Q: What does HSE06 ΔSCF on r²SCAN geometries give for an O atom (neighbours Ga at 1.85 Å (which has 4 O), Ga at 1.99 Å (5 O), In at 2.24 Å (6 O), In at 2.47 Å (6 O); 2.54 Å from the defect) at an O vacancy (charge +2; the missing O was bonded to 1 In and 2 Ga; nearest metals Ga at 2.1 Å, In at 2.4 Å, Ga at 2.5 Å, Ga at 3.2 Å and Ga at 3.4 Å) in amorphous multicomponent oxide with In, Ga and Zn cations in a mole ratio of 1:2:1 (remark: not checked against measurements; a learned potential made the glass; without the cell's charged background, about 0.2 eV higher per unit of positive charge)?
A: The core-level O 1s binding-energy shift (relative to its element's mean in the defect-free film) is 0.63 eV.

Q: What does HSE06 on r²SCAN+rVV10 geometries give for cation-codoped polar orthorhombic HfO2 containing Ca (6.25% of cation sites) and Mo (6.25% of cation sites) (mechanically free, single SQS configuration Hf28Ca2Mo2O64, uniform polarization flip, spacer layers turn polar and polar layers turn into spacers) (remark: not checked against measurements; may be too low, as this method's own top may lie elsewhere; another path to the same state is lower)?
A: The switching barrier is 17.9 meV per formula unit.

Q: What does a mean-field microkinetic model on rev-vdW-DF2 (worse than guessing on published processes) give for thermal (plasma-free) ALD of Ru on Ru(0001), RuH2(PF3)4 + H2O chemistry (doses: 10 Pa for 2 s then 100 Pa for 10 s, with 5 s purges) (remark: this model missed its lab check; no growth of Ru; that may be false, as this functional puts deposition too far uphill; not yet steady)?
A: The net Ru growth per cycle (100 °C) is 0.10 atoms/nm².

Q: What does r²SCAN ΔSCF on HSE06 geometries give for a C atom (bonded to 4 Si at 1.85 to 1.90 Å; 3.2 Å from the defect's centre; 1.4 Å into the 4H-SiC from the interface at the Si face (0001) of 4H-SiC) at Si on C's site (charge 0; 1.1 Å into the 4H-SiC from the interface at the Si face (0001) of 4H-SiC) in a stack of SiO2/4H-SiC (polar faces) (remark: atoms' shifts narrowly missed their lab check; one small model of the interface)?
A: The core-level C 1s binding-energy shift (relative to the same atom without the defect) is -0.09 eV.

Q: What does r²SCAN+rVV10//rev-vdW-DF2 give for solid Nd(C12H22NO2)3 (C12H22NO2 has SMILES CCC(C=C([O-])C(C)(C)C)=NCCOC) (crystalline molecular solid, P-1 symmetry, primitive-cell Z = 2) (remark: the same calculation in rev-vdW-DF2 missed its lab check on differences between like compounds)?
A: The static sublimation energy (no vibrations) is 193.3 kJ/mol and the sublimation enthalpy at 298 K (estimated as the static energy minus 2RT) is 188.3 kJ/mol.

Q: What does r²SCAN+rVV10//rev-vdW-DF2 give for SiHN(C(CH3)(NCH(CH3)2))(CH(CH3)2) adsorbed on the (111) surface of NiSi terminated by both Ni and Si (remark: the same calculation in rev-vdW-DF2 missed its lab check; the surface itself rearranges)?
A: The formation energy (against CH4(g), NH3(g), SiH4(g) and H2(g)) is 4.90 eV.

Q: What does r²SCAN on HSE06 geometries give for a defect pair of a carbon interstitial defect and a substitutional carbon atom in diamond cubic elemental silicon in Fd-3m, #227 (charge 0, spin 1, about D2d symmetry, nucleus: C with 1 C at 1.42 Å and 2 Si at 1.90 Å, part of the defect and with the most spin, mean of 2 alike) (remark: in a test radical the isotropic part was over 25% off the all-electron value)?
A: The isotropic ¹³C hyperfine coupling a is 51.2 MHz and the axial ¹³C hyperfine coupling b (A∥ = a + 2b) is 27.5 MHz.

Task: estimate the optB88-vdW//rev-vdW-DF2 result for *CH3CH2CHC → *CH3CHCHC + *H on the Al/Sc-terminated Al3Sc(111) facet (remark: not checked against measurements).
Answer: reaction energy (each species adsorbed separately) 0.20 eV

Task: estimate the RPBE//rev-vdW-DF2 result for H transfer from adsorbed CH3OH to adsorbed acac, giving Hacac* + CH3O*, on Rh(211) (Hacac: acetylacetone (enol), acac: acetylacetonate).
Answer: activation barrier from the separately adsorbed reactants 0.78 eV

Task: estimate the transition-state theory on rev-vdW-DF2//r²SCAN+rVV10 result for the reaction O-H* + WF6 → O-WF5* + HF on amorphous Al2O3 with 7.2 OH per nm² (1.11 nm² cell, gas at 10 Pa) (remark: this method missed its lab check on sticking probabilities; a higher saddle may lie on the way; one patch of a glass that a learned potential made; other bonds change too; the slab has a lower form).
Answer: log10 of the reverse rate constant in s⁻¹ (250 °C) 7.8 and log10 of the reaction probability per collision (250 °C) -1.1

Task: estimate the PBEsol ΔSCF on r²SCAN+rVV10 geometries result for a surface Ru atom (bonded to 6 Al and 4 Ru, and to 2 Cl of the adsorbate; 0.2 Å above the adsorbate-free surface's top heavy atom) beside reacted GeCl4 (split into ClGe (on Ru) and 3 × Cl (on Al and Ru)) on bare RuAl(110) (coverage 1.00 per nm²) (remark: its lab check passed, but had no case like this; its calibration, in a metal, may not carry over; other products may be lower).
Answer: core-level Ru 3d5/2 binding energy (from the Fermi level, calibrated to one measured line) 278.92 eV

Task: estimate the RPBE//rev-vdW-DF2 result for Ir(MeCp) adsorbed on Ir(111) (remark: the same calculation in rev-vdW-DF2 missed its lab check).
Answer: formation energy (against Ir(s), CH4(g) and H2(g)) 6.71 eV

Q: What does PBE0-D3(BJ) give for gaseous AuMe(NCMe) (NCMe: acetonitrile)?
A: The dipole moment is 7.89 D, the HOMO energy is -6.25 eV, the calculated HOMO-LUMO gap is 5.53 eV, the zero-point energy is 217.5 kJ/mol, the standard entropy at 298 K is 366 J/(mol K) and the harmonic wavenumber of the strongest infrared band is 3029 cm-1.

Q: What does ωB97M-V without VV10//ωB97X-D3(BJ) give for gaseous ZnMe(CF3) (name: methyl(trifluoromethyl)zinc) (remark: not checked against measurements)?
A: The mean static electronic polarizability is 7.88 Å³.

Q: What does r²SCAN-D4//ωB97X-D3(BJ) give for the gas-phase silylation Ru(EtCp)(dmpd) + SiH4 → Ru(EtCp)(SiH3) + Hdmpd (Hdmpd: 2,4-dimethyl-1,3-pentadiene, dmpd: 2,4-dimethylpentadienyl) (remark: not checked against measurements)?
A: The reaction enthalpy at 298 K is 213.0 kJ/mol.

Q: What does LDA give for a 3-layer WSe2 nanosheet with AbA CaC AbA interlayer registry (stacking read from the bottom up, capitals denote anions, doped in a symmetric double-gate geometry, carrier temperature 300 K, ions clamped, steps taken as upper minus lower vacuum after extrapolating each to halfway between the outermost atomic planes) (remark: the same calculation in r2SCAN+rVV10 missed its lab check)?
A: The electrostatic potential step with 3×10¹³ holes per cm² is 0.0 mV, the electrostatic potential step with 1×10¹³ holes per cm² is 0.0 mV, the electrostatic potential step with 0.3×10¹³ holes per cm² is 0.0 mV, the electrostatic potential step with no carriers is 0.0 mV, the electrostatic potential step with 0.3×10¹³ electrons per cm² is 0.0 mV and the electrostatic potential step with 1×10¹³ electrons per cm² is 0.0 mV.

In experiments on B4C (R-3m), the formation enthalpy is -17.1 kcal/mol (298 K).
Q: What does r²SCAN+rVV10//rev-vdW-DF2 give for rhombohedral tetraboron carbide (remark: not checked against measurements)?
A: The formation energy is -0.05 eV/atom.

Q: What does r²SCAN+rVV10//rev-vdW-DF2 give for an adlayer of Cp on Mo(321) (1.11 nm² cell) (remark: not checked against measurements)?
A: The mean formation energy per adsorbate (0.9 per nm², against CH4(g) and H2(g)) is 3.54 eV, the mean formation energy per adsorbate (1.8 per nm², against CH4(g) and H2(g)) is 3.61 eV, the mean formation energy per adsorbate (2.7 per nm², against CH4(g) and H2(g)) is 3.82 eV and the mean formation energy per adsorbate (3.6 per nm², against CH4(g) and H2(g)) is 4.33 eV.

Q: What does r²SCAN give for monoclinic P21/c Hf0.5Zr0.5O2 doped with 6.25% Ce on the cation sites (in-plane lattice fixed to the polar phase's (111) plane at +3% biaxial strain, most stable orientation of this phase, one Hf15Zr15Ce2O64 special quasirandom structure) (remark: not checked against measurements)?
A: The shortest edge of the pseudocubic cell is 5.022 Å, the middle edge of the pseudocubic cell is 5.186 Å and the longest edge of the pseudocubic cell is 5.373 Å.

Q: What does rev-vdW-DF2 give for Al(CH3CH(CH2)CH3)2(CH3) adsorbed on Al-terminated γ-TiAl(110) (remark: this method missed its lab check)?
A: The adsorption energy (negative if bound) is -1.21 eV and the formation energy (against Al(s), CH4(g) and H2(g)) is 4.67 eV.

Q: What does GGA-PBEsol give for ZrNi4Zn in F-43m, #216 (geometry optimized at the r²SCAN level)?
A: The mean Fermi velocity is 2.70 ×10⁵ m/s.

Task: estimate the B2GP-PLYP-D3(BJ)//ωB97X-D3(BJ) result for the gas-phase dissociative ionization e⁻ + NFCl2 → NFCl + Cl⁺ + 2 e⁻ (remark: not checked against measurements).
Answer: thermochemical threshold energy at 0 K 14.28 eV

Q: What does ωB97M-V//ωB97X-D3(BJ) give for the reaction CH2OH(g) + e⁻ → HCHO⁺(g) + H⁻(g) + e⁻ (parent molecule: hydroxymethyl radical) (remark: not checked against measurements)?
A: The thermochemical threshold energy at 0 K is 11.23 eV.

Task: estimate the r²SCAN+rVV10//rev-vdW-DF2 result for Mo/N-terminated β-Mo2N(001) with adsorbed Mo(HCl)(NH)Cl4 (remark: the same calculation in rev-vdW-DF2 missed its lab check; may include the slab's own magnetism).
Answer: formation energy (against Mo(s), HCl(g), NH3(g) and H2(g)) -6.50 eV